Simulation summary

* CsTlTcF6 [P42nm]: r2SCAN meta-GGA onset of opposite-spin states below the top of the valence band 1.96 eV, energy of the other spin channel's band edge above the conduction band minimum 0.99 eV
* TaCs5S4Br2 [Amm2, no. 38]: r2SCAN+rVV10 n(Cs 5p) per atom summed over filled states 6.0, occupied Cs 5p band centre relative to the VBM -7.53 eV, n(Ta 5d) per atom summed over filled states 3.6, n(S 3p) per atom summed over filled states 4.9, occupied S 3p band centre relative to the VBM -1.16 eV, n(Br 4p) per atom summed over filled states 5.8
* francium sodium gadolinium chloride Fr2NaGdCl6 [Fm-3m, no. 225]: r2SCAN+rVV10 shifted to the HSE06 gap refractive index in the long-wavelength limit 1.66, high-frequency dielectric constant 2.76, index of refraction at 589 nm 1.68, Abbe number (νd) 56, direct optical absorption onset E_onset at 1 μm⁻¹ 6.40 eV, theoretical E_onset − Eg 0.07 eV
* Ca-Au-Zn compound Ca3Au2Zn3 [Cmcm, no. 63]: r2SCAN meta-GGA maximum ρλ over the transport axes 40.2 ×10⁻¹⁶ Ω m²